Calculated properties

When the bond scission of adsorbed RhCl(PF3) that gives Rh(PF3)* and Cl* on rhodium (100) is calculated with optB88-vdW//rev-vdW-DF2 (remark: this method puts whole depositions too far uphill; a ligand is bound by another atom than usual), the ΔEr (each adsorbed species calculated separately) is -0.16 eV.
We ran optB88-vdW//rev-vdW-DF2 on the reaction Ni(acac)2* → Ni(CH3C(O)CHC(CH2)O)(acac)* + H* on Al-terminated Ni2Al3(10-11) (acac: acetylacetonate) (remark: this method puts whole depositions too far uphill) and found that its ΔEr (each adsorbed species calculated separately) is -0.13 eV.
When decomposition of adsorbed CH2CCHC to adsorbed CH2C and adsorbed CHC on Ir(111) with 3.9 preadsorbed N atoms per nm² (surface cell area 1.03 nm²) is calculated with RPBE//rev-vdW-DF2 (remark: not checked against measurements), the ΔEr (each adsorbed species calculated separately) is 0.40 eV.
We ran optB88-vdW//rev-vdW-DF2 on the reaction Al(CH3)(Cp)* → Al(Cp)* + CH3* on Al-terminated D023-ZrAl3(110) (remark: this method puts whole depositions too far uphill) and found that its ΔEr (each adsorbed species calculated separately) is -0.05 eV.
We ran r2SCAN+rVV10//rev-vdW-DF2 on *RuCl2(CO)3 + *AlH3 → *RuCl(CO)3 + *AlH3Cl on the mixed Al/Ru-terminated RuAl(110) surface (remark: this method puts whole depositions too far uphill; the slab's lower magnetic state isn't used) and found that its ΔEr (each adsorbed species calculated separately) is -0.59 eV.
We ran RPBE//rev-vdW-DF2 on the reaction H2O* → OH* + H* on Mo(110) precovered with 1.8 CH2CHCHCH2 per nm² (1.12 nm² cell) (remark: not checked against measurements; the layer has a lower arrangement that the search missed) and found that its ΔEr (each adsorbed species calculated separately) is -1.18 eV.
When the reaction Al(N(CH3)2)2* + CuI* → Al(N(CH3)2)2I* + Cu* on Al/Cu-terminated θ-CuAl2(101) is calculated with optB88-vdW//rev-vdW-DF2 (remark: this method puts whole depositions too far uphill), the ΔEr (each adsorbed species calculated separately) is -0.47 eV.
When the reaction Si2H5* + H* → SiH2* + SiH4(g) (elimination from an adsorbed fragment; the group's SiH3 leaves with the other site's H, and its Si atom bonds to that site) at the two atoms of one dimer (Ge-Si2H5 and Ge-H) on otherwise H-covered Ge(001)-2×1 (2.56 nm² cell) is calculated with HSE06-D3(BJ)//r2SCAN+rVV10 with a CCSD(T) cluster correction (remark: not checked against measurements), the reaction energy with products at infinite separation is 1.22 eV, the energy of reaction to the adsorbed products (desorption not included) is 0.91 eV and the energy of desorption of the gaseous product is 0.31 eV.
We ran RPBE//rev-vdW-DF2 on H loss from adsorbed SiH4 to give SiH3* and H* on the Co/Si termination of CoSi(100) after preadsorption of 3.4 CH2CHCH2/nm² (surface cell area 1.17 nm²) (remark: not checked against measurements; the layer rearranges into a higher form than its reference, and a lower one may exist; it may split as it lands) and found that its ΔEr (each adsorbed species calculated separately) is -0.10 eV.
We ran r2SCAN+rVV10//rev-vdW-DF2 on HCHO* → CH2* + O* on Ru(0001) precovered with 2.9 tmm nm⁻² (1.02 nm² cell, tmm: trimethylenemethane) (remark: not checked against measurements) and found that its ΔEr (each adsorbed species calculated separately) is -0.98 eV.
We ran r2SCAN+rVV10//rev-vdW-DF2 on CH3CH(CH)N* → CH3C(CH)N* + H* on Co/Si-terminated CoSi2(110) (remark: not checked against measurements) and found that its ΔEr (each adsorbed species calculated separately) is -0.18 eV.
We ran rev-vdW-DF2 on decomposition of adsorbed CHCCHCHC to adsorbed CCHCHC and adsorbed CH on the Pt(111) surface (remark: not checked against measurements) and found that its ΔEr (each adsorbed species calculated separately) is -0.34 eV.